First-principles data

With r2SCAN+D3(BJ), we obtain for Li6Br2I3Cl [P1] (remark: doubtful: it includes the strain energy of another functional's geometry) an excess enthalpy over a mechanical mixture of Imm2 Li3BrI2 and Imm2 Li3BrCl2 of 8.516 meV/atom.